At the r²SCAN level, Ba2Pt4AuGe3 (P-4m2) shows an electrons per atom (filled shells, Ba 5p) of 6.0, a band centre from the Fermi level (filled shells, Ba 5p) of -13.18 eV, an electrons per atom (filled shells, Pt 5d) of 9.1, a band centre from the Fermi level (filled shells, Pt 5d) of -3.27 eV, an electrons per atom (filled shells, Au 5d) of 9.7 and a band centre from the Fermi level (filled shells, Au 5d) of -4.33 eV.
At the r²SCAN level, strontium platinum nitride (SrPtN) (P4/mmm, No. 123) shows an electrons per atom (filled shells, Pt 5d) of 8.6, a band centre from the Fermi level (filled shells, Pt 5d) of -3.94 eV, an electrons per atom (filled shells, N 2p) of 4.4 and a band centre from the Fermi level (filled shells, N 2p) of -4.68 eV.
According to r²SCAN, TaNbInC (P-3m1) has an electrons per atom (filled shells, Ta 5d) of 3.9, a band centre from the Fermi level (filled shells, Ta 5d) of -3.50 eV, an electrons per atom (filled shells, Nb 4d) of 4.1, a band centre from the Fermi level (filled shells, Nb 4d) of -3.18 eV, an electrons per atom (filled shells, In 5s) of 1.1 and a band centre from the Fermi level (filled shells, In 5s) of -6.24 eV.
At the r²SCAN level, Ra$_{3}$In$_{2}$O$_{5}$Br$_{2}$ (I4/mmm, No. 139) shows an electrons per atom (filled shells, Br 4p) of 5.7 and a band centre from the valence band top (filled shells, Br 4p) of -1.99 eV.
At the r²SCAN level, intermetallic YVFe$_{4}$ (F$\bar{4}$3m, No. 216) shows an electrons per atom (filled shells, Y 4d) of 2.6, a band centre from the Fermi level (filled shells, Y 4d) of -2.54 eV, an electrons per atom (filled shells, V 3d) of 3.8, a band centre from the Fermi level (filled shells, V 3d) of -2.03 eV, an electrons per atom (filled shells, Fe 3d) of 6.8 and a band centre from the Fermi level (filled shells, Fe 3d) of -2.62 eV.
At the r²SCAN level, A15 Mo3Ge (Pm-3n) shows an electrons per atom (filled shells, Mo 4d) of 5.3, a band centre from the Fermi level (filled shells, Mo 4d) of -3.09 eV, an electrons per atom (filled shells, Ge 4s) of 1.2, a band centre from the Fermi level (filled shells, Ge 4s) of -10.40 eV, an electrons per atom (filled shells, Ge 4p) of 2.8 and a band centre from the Fermi level (filled shells, Ge 4p) of -4.52 eV.
According to r²SCAN, LaRuAsN (P4/nmm) has an electrons per atom (filled shells, As 4s) of 1.3, a band centre from the Fermi level (filled shells, As 4s) of -12.09 eV, an electrons per atom (filled shells, As 4p) of 2.9, a band centre from the Fermi level (filled shells, As 4p) of -5.14 eV, an electrons per atom (filled shells, N 2p) of 4.0 and a band centre from the Fermi level (filled shells, N 2p) of -3.71 eV.
At the r²SCAN level, La3U2Tc4 (C2/m) shows an electrons per atom (filled shells, U 5f) of 2.9, a band centre from the Fermi level (filled shells, U 5f) of -1.38 eV, an electrons per atom (filled shells, Tc 4d) of 6.1 and a band centre from the Fermi level (filled shells, Tc 4d) of -2.21 eV.
According to r²SCAN, tungsten iron silicide (WFe$_{14}$Si) (Cmmm, No. 65) has an electrons per atom (filled shells, W 5d) of 5.1, a band centre from the Fermi level (filled shells, W 5d) of -3.50 eV, an electrons per atom (filled shells, Fe 3d) of 6.8, a band centre from the Fermi level (filled shells, Fe 3d) of -2.45 eV, an electrons per atom (filled shells, Si 3p) of 3.3 and a band centre from the Fermi level (filled shells, Si 3p) of -4.64 eV.
According to r2SCAN+U, TaV(PO$_{4}$)$_{3}$ (R3c, No. 161) has an electrons per atom (filled shells, O 2p) of 5.0 and a band centre from the valence band top (filled shells, O 2p) of -4.15 eV.
At the r²SCAN level, calcium protactinium nitride (Ca$_{2}$PaN$_{3}$) (Immm, No. 71) shows an electrons per atom (filled shells, Pa 6d) of 2.1, a band centre from the valence band top (filled shells, Pa 6d) of -2.37 eV, an electrons per atom (filled shells, Pa 5f) of 1.6, a band centre from the valence band top (filled shells, Pa 5f) of -1.28 eV, an electrons per atom (filled shells, N 2p) of 4.3 and a band centre from the valence band top (filled shells, N 2p) of -1.57 eV.
According to r²SCAN, intermetallic Y$_{2}$Cu$_{2}$In$_{3}$ (C2/m, No. 12) has an electrons per atom (filled shells, Y 4d) of 2.1, a band centre from the Fermi level (filled shells, Y 4d) of -1.93 eV, an electrons per atom (filled shells, Cu 3d) of 9.7, a band centre from the Fermi level (filled shells, Cu 3d) of -3.35 eV, an electrons per atom (filled shells, In 5s) of 1.1 and a band centre from the Fermi level (filled shells, In 5s) of -6.08 eV.
According to r²SCAN, intermetallic SrYPt$_{2}$Zn$_{2}$ (P$\bar{3}$m1, No. 164) has an electrons per atom (filled shells, Y 4d) of 2.3, a band centre from the Fermi level (filled shells, Y 4d) of -2.95 eV, an electrons per atom (filled shells, Pt 5d) of 9.3, a band centre from the Fermi level (filled shells, Pt 5d) of -3.19 eV, an electrons per atom (filled shells, Zn 3d) of 10 and a band centre from the Fermi level (filled shells, Zn 3d) of -7.43 eV.
According to r²SCAN, intermetallic MnRhIr$_{4}$ (C2/m, No. 12) has an electrons per atom (filled shells, Mn 3d) of 5.6, a band centre from the Fermi level (filled shells, Mn 3d) of -2.94 eV, an electrons per atom (filled shells, Rh 4d) of 8.2, a band centre from the Fermi level (filled shells, Rh 4d) of -3.28 eV, an electrons per atom (filled shells, Ir 5d) of 7.9 and a band centre from the Fermi level (filled shells, Ir 5d) of -3.75 eV.
According to r²SCAN, intermetallic TaFe$_{4}$Al (F$\bar{4}$3m, No. 216) has an electrons per atom (filled shells, Ta 5d) of 4.1, a band centre from the Fermi level (filled shells, Ta 5d) of -2.77 eV, an electrons per atom (filled shells, Fe 3d) of 6.8, a band centre from the Fermi level (filled shells, Fe 3d) of -2.57 eV, an electrons per atom (filled shells, Al 3p) of 2.6 and a band centre from the Fermi level (filled shells, Al 3p) of -3.81 eV.
According to r2SCAN+rVV10, C10H18N2NiO8 (P21/c) has an electrons per atom (filled shells, N 2p) of 2.9, a band centre from the valence band top (filled shells, N 2p) of -5.45 eV, an electrons per atom (filled shells, H 1s) of 0.6, a band centre from the valence band top (filled shells, H 1s) of -6.55 eV, an electrons per atom (filled shells, Ni 3d) of 8.2 and a band centre from the valence band top (filled shells, Ni 3d) of -1.67 eV.
According to r²SCAN, Zr4CuInN2 (P-6m2) has an electrons per atom (filled shells, In 5p) of 2.2, a band centre from the Fermi level (filled shells, In 5p) of -2.56 eV, an electrons per atom (filled shells, N 2p) of 4.0 and a band centre from the Fermi level (filled shells, N 2p) of -5.18 eV.
According to r²SCAN, K2GeS6O21 (P-3) has an electrons per atom (filled shells, S 3p) of 1.4, a band centre from the valence band top (filled shells, S 3p) of -6.40 eV, an electrons per atom (filled shells, O 2p) of 4.8 and a band centre from the valence band top (filled shells, O 2p) of -2.91 eV.
At the r2SCAN+U level, CaTi$_{2}$O(PO$_{4}$)$_{2}$ (Pnma, No. 62) shows an electrons per atom (filled shells, Ti 3d) of 2.1, a band centre from the valence band top (filled shells, Ti 3d) of -3.64 eV, an electrons per atom (filled shells, P 3p) of 1.0, a band centre from the valence band top (filled shells, P 3p) of -8.12 eV, an electrons per atom (filled shells, O 2p) of 5.1 and a band centre from the valence band top (filled shells, O 2p) of -5.71 eV.
According to r²SCAN, magnesium perchlorate (P2$_{1}$/c, No. 14) has an electrons per atom (filled shells, Cl 3p) of 1.4, a band centre from the valence band top (filled shells, Cl 3p) of -7.44 eV, an electrons per atom (filled shells, O 2p) of 4.7 and a band centre from the valence band top (filled shells, O 2p) of -2.85 eV.
At the r2SCAN+rVV10 level, C$_{12}$H$_{13}$O$_{9}$Rb (P$\bar{1}$, No. 2) shows an electrons per atom (filled shells, O 2p) of 4.7 and a band centre from the valence band top (filled shells, O 2p) of -3.90 eV.
At the r²SCAN level, AuIn2Ga (R3m) shows an electrons per atom (filled shells, Ga 4s) of 1.4, a band centre from the Fermi level (filled shells, Ga 4s) of -5.33 eV, an electrons per atom (filled shells, Ga 4p) of 1.8 and a band centre from the Fermi level (filled shells, Ga 4p) of -3.51 eV.
At the r²SCAN level, intermetallic Zn$_{7}$Ga$_{2}$ (P$\bar{3}$1m, No. 162) shows an electrons per atom (filled shells, Zn 3d) of 10, a band centre from the Fermi level (filled shells, Zn 3d) of -7.86 eV, an electrons per atom (filled shells, Ga 4s) of 1.5, a band centre from the Fermi level (filled shells, Ga 4s) of -6.31 eV, an electrons per atom (filled shells, Ga 4p) of 2.9 and a band centre from the Fermi level (filled shells, Ga 4p) of -4.35 eV.
At the r2SCAN+U+rVV10 level, cesium vanadium chloride (Cs$_{3}$VCl$_{6}$) (P2$_{1}$/c, No. 14) shows an electrons per atom (filled shells, Cs 5p) of 6.0, a band centre from the valence band top (filled shells, Cs 5p) of -6.99 eV, an electrons per atom (filled shells, V 3d) of 3.3, a band centre from the valence band top (filled shells, V 3d) of -1.75 eV, an electrons per atom (filled shells, Cl 3p) of 5.6 and a band centre from the valence band top (filled shells, Cl 3p) of -2.02 eV.
According to r²SCAN, K$_{2}$LiAsO$_{4}$ (C2/m, No. 12) has an electrons per atom (filled shells, K 3p) of 6.0, a band centre from the valence band top (filled shells, K 3p) of -11.50 eV, an electrons per atom (filled shells, As 4s) of 0.5, a band centre from the valence band top (filled shells, As 4s) of -7.36 eV, an electrons per atom (filled shells, As 4p) of 1.2 and a band centre from the valence band top (filled shells, As 4p) of -3.84 eV.
At the r²SCAN level, barium ruthenium gallium phosphide (BaRuGaP) (P4/nmm, No. 129) shows an electrons per atom (filled shells, Ba 5p) of 6.0, a band centre from the Fermi level (filled shells, Ba 5p) of -14.04 eV, an electrons per atom (filled shells, Ru 4d) of 7.6, a band centre from the Fermi level (filled shells, Ru 4d) of -2.85 eV, an electrons per atom (filled shells, Ga 4s) of 1.4 and a band centre from the Fermi level (filled shells, Ga 4s) of -5.61 eV.
At the r2SCAN+U level, barium calcium molybdenum oxide (Ba$_{4}$CaMo$_{3}$O$_{12}$) (Immm, No. 71) shows an electrons per atom (filled shells, Ba 5p) of 5.9, a band centre from the valence band top (filled shells, Ba 5p) of -12.49 eV, an electrons per atom (filled shells, Mo 4d) of 3.6, a band centre from the valence band top (filled shells, Mo 4d) of -4.86 eV, an electrons per atom (filled shells, O 2p) of 5.0 and a band centre from the valence band top (filled shells, O 2p) of -3.85 eV.
According to r²SCAN, lanthanum cobalt niobium nitride (LaCoNb$_{2}$N$_{4}$) (Cmcm, No. 63) has an electrons per atom (filled shells, La 5d) of 1.5, a band centre from the Fermi level (filled shells, La 5d) of -4.43 eV, an electrons per atom (filled shells, La 4f) of 0.3, a band centre from the Fermi level (filled shells, La 4f) of -2.78 eV, an electrons per atom (filled shells, Co 3d) of 7.6 and a band centre from the Fermi level (filled shells, Co 3d) of -2.59 eV.
According to r²SCAN, barium platinum titanium oxide (Ba$_{2}$PtTiO$_{6}$) (Fm$\bar{3}$m, No. 225) has an electrons per atom (filled shells, O 2p) of 5.1 and a band centre from the valence band top (filled shells, O 2p) of -2.90 eV.
According to r²SCAN, intermetallic Nd$_{2}$MgNi$_{2}$ (P4/mbm, No. 127) has an electrons per atom (filled shells, Nd 5d) of 2.5, a band centre from the Fermi level (filled shells, Nd 5d) of -1.94 eV, an electrons per atom (filled shells, Ni 3d) of 8.9 and a band centre from the Fermi level (filled shells, Ni 3d) of -1.69 eV.
At the r²SCAN level, strontium magnesium palladium phosphide (SrMgPd$_{5}$P$_{2}$) (P4/mmm, No. 123) shows an electrons per atom (filled shells, Pd 4d) of 9.4, a band centre from the Fermi level (filled shells, Pd 4d) of -3.10 eV, an electrons per atom (filled shells, P 3p) of 3.8 and a band centre from the Fermi level (filled shells, P 3p) of -4.32 eV.
At the r²SCAN level, intermetallic MgGa$_{6}$Sn (P4/mmm, No. 123) shows an electrons per atom (filled shells, Sn 5p) of 2.2 and a band centre from the Fermi level (filled shells, Sn 5p) of -4.00 eV.